a shorted capacitor of polar (Pca21) Hf0.5Zr0.5O2 (001) between N-ended TiN(111) electrodes (8 cation planes thick, ordered alloy, rock-salt TiN strained to fit the film, abrupt single-domain model, polarization counted from cubic fluorite, with 1/2 H added for each outermost cation at its top interface, polarized toward the top interface, at the interface that the polarization points toward) was studied in r²SCAN+rVV10 (remark: not checked against measurements; an electrode reconstructed; the film reconstructed here), where its surface density of contacts between the film's H and the electrode's N equals 2.5 per nm², its closest H(film)···N(electrode) contact equals 1.05 Å, its average length of interfacial contacts between H atoms of the film and N atoms of the electrode equals 1.05 Å, its surface density of contacts between the film's Hf and the electrode's N equals 3.8 per nm², its closest Hf(film)···N(electrode) contact equals 2.21 Å and its average length of interfacial contacts between Hf atoms of the film and N atoms of the electrode equals 2.27 Å.

Within r²SCAN ΔSCF, the complex formed by a substitutional nitrogen impurity at the oxygen site and a substitutional tin impurity at the hafnium site in m-hafnia (charge +1, on the O site with 3 Hf at 2.04 to 2.14 Å, atom: Hf with 6 O at 2.04 to 2.26 Å and 1 N at 2.20 Å, 2.2 Å from the defect) (remark: such values missed their lab check, which had only other elements; the frozen core may make Hf's shifts 10 to 20% too large) is found to have a ΔE_B(Hf 4f) relative to the perfect crystal of 0.09 eV, an initial-state Hf 4f binding-energy shift with respect to the pristine crystal of 0.19 eV and a final-state term of the Hf 4f CLS (referenced to the defect-free bulk) of -0.10 eV.

Ag randomly substituted for Al in nickel monoaluminide (NiAl) (space group Pm-3m) (11.8 per 100 lattice sites, or 24% of the Al sites) was studied in PBEsol, where its r.m.s. atomic displacement √⟨u²⟩ relative to the lattice sites equals 0.12 Å and its ε₁,max over all cells, relative to the perfect crystal at equal volume, ±2 points equals 0.8 %.

Within r²SCAN on HSE06 geometries, Ir on Ti's site in rutile TiO2 (space group P42/mnm) (charge +3, spin 1, about D2h symmetry, nucleus: O with 3 Ti at 1.93 to 2.01 Å, 3.5 Å from the atom with the most spin, mean of 4 alike) (remark: the ground state is unsure; in a test radical the isotropic part was over 25% off the all-electron value) is found to have a ¹⁷O isotropic hyperfine coupling constant of -0.95 MHz and an A_dip(¹⁷O) (A∥ = A_iso + 2A_dip) of -1.16 MHz.

Within r²SCAN+rVV10, 4H-SiC(000-1), with one H on each top C atom, after replacing 3.1 H per nm² by Br (0.98 nm² cell) (remark: on the hexagonally stacked one of this polytype's two terraces; this method missed its lab check on level shifts) is found to have a change in the vacuum level from the unmodified surface, with potentials aligned deep in the slab of 1.18 eV.

Interstitial chromium in alpha-beryllium oxide was studied in r²SCAN with HSE06 band edges (remark: a lower state may be missing; less sure for a partly filled d or f shell; an unsure finite-size correction; the host's gap may be too narrow), where its trap level E_t − E_v (3+/2+) equals 4.05 eV, its trap depth E_c − E_t (3+/2+) equals 5.51 eV, its trap level E_t − E_v (2+/1+) equals 5.18 eV and its trap depth E_c − E_t (2+/1+) equals 4.38 eV.

Within optB88-vdW on rev-vdW-DF2 geometries, an ordered monolayer of the carboxylic acid C7HF5O2 (R-COOH → RCOO* + ½ H2, R = pentafluorophenyl) on clean Al(111) single-crystal surface (2.9 molecules per nm², 1 per cell) (remark: not checked against measurements; a thicker slab binds a little more weakly) is found to have a SAM formation energy per molecule vs the unfunctionalized surface and gas-phase precursor (negative if exothermic) of -2.42 eV.

Within r²SCAN molecular dynamics, the recoil ejection of AlCl from the surface of chlorinated α-Al2O3(0001), with 5.1 terminal Cl and 5.1 bridging OH per nm² (kick along the outward normal to the group fragment of 1 Al and 1 Cl as a whole, which has 3 Al-O bonds to the surface and whose Al lies 2.09 Å below the highest atom, 1.37 nm² cell at 0 K, one trajectory after a recoil of 20.64 eV) is found to have a rise of the fragment of 1 Al and 1 Cl (at 6.78 fs) of 0.53 Å, a rise of the fragment of 1 Al and 1 Cl (at 13.74 fs) of 1.04 Å, a rise of the fragment of 1 Al and 1 Cl (at 21.14 fs) of 1.51 Å, a rise of the fragment of 1 Al and 1 Cl (at 30.76 fs) of 2.03 Å, a rise of the fragment of 1 Al and 1 Cl (at 41.26 fs) of 2.52 Å and a rise of the fragment of 1 Al and 1 Cl (at 53.26 fs) of 3.04 Å.

Within DD-PBE0 on HSE06 geometries, Hf on Si's site next to interstitial Li in α-quartz SiO2 (space group P3221) (charge 0, spin 1/2, about C2 symmetry, nucleus: Hf with 4 O at 1.94 to 2.05 Å, part of the defect and with the most spin) (remark: hardly checked against measurements for such a metal; this charge is never the stable one; the orbital term is left out, and may be large; the isotropic part lacks core polarization) is found to have a ¹⁷⁷Hf isotropic hyperfine parameter a_iso of 684 MHz and an axial part (A∥ − A_iso)/2 of the ¹⁷⁷Hf hyperfine tensor of 9.39 MHz.

Within r2SCAN, a single interstitial La atom in a-Ni50Zr50 (relaxed from the largest voids, mean over sites) (remark: a learned potential made the glass) is found to have an electrons lost by La at its resting site (Bader analysis) of 0.75 e, an atoms-in-molecules (AIM) volume of La at its stable site of 21.8 Å^3, a magnetic moment of La at rest of 0 Bohr magnetons and a distance from La to its nearest neighbor at rest of 2.65 Å.

Within r²SCAN on HSE06 geometries, the complex formed by a substitutional germanium impurity at the aluminum site and a substitutional silicon impurity at the aluminum site in wurtzite aluminum nitride (space group P6_3mc) (charge +1, spin 1/2, about Cs symmetry, nucleus: Al with 4 N at 1.88 to 1.90 Å, 6.21 Å from the atom with the most spin, mean of 2 alike) (remark: this charge is never the stable one) is found to have a ²⁷Al C_Q of 1.84 MHz and a Voronoi spin population of the atom of 0.002 electrons.

Within r2SCAN, a Si dangling bond (backed by two N and one O) with an added SH near the Si2N2O/Si(001) interface (3.4 Å into the amorphous Si2N2O from interface 2) (remark: one site in one model; the site was built around H, so may be tight; a lower structure may be missing; its depth differs with its charge; not checked against measurements) is found to have a passivation reaction energy (negative if exothermic) exchanging atoms with orthorhombic S8 and H2 molecules (Fermi level at mid-gap of Si) of 0.97 eV and a ΔE_rxn for passivation (H2S in, 1/2 H2 out, E_F at Si midgap, neg. = exothermic) of 1.25 eV.